First-principles data

With r²SCAN+U and HSE06, we obtain for Ge2MoO6 (C2/c) a maximum polar LO phonon wavenumber of 1008 cm-1.
Calculations on CuPt-type In0.5Ga0.5As with r²SCAN+rVV10 (remark: without LO-TO splitting) yield a maximum zone-center phonon frequency (no LO-TO splitting) of 252 cm-1.